Within DFT-r2SCAN, ZnO (zinc monoxide) (P6₃mc) (wurtzite phase, sheared on the (0001) plane in the [11̄00] direction at a fixed pressure of −2 GPa, remaining stresses relaxed, stress and strain measured from the hydrostatically loaded crystal) is found to have a shortest Zn–O bond length at peak stress among bonds present in the unstrained crystal of 1.96 angstrom and a d_max(Zn–O) at peak stress over pairs that are neighbors at zero strain of 2.07 angstrom.